First-principles data

Within PBEsol, wolframite InTaO4 (space group P2/c) is found to have a static dielectric constant of 18.1. Within r²SCAN, CaSe2 (space group C2/c) (remark: doubtful) is found to have a static dielectric constant of 17.2.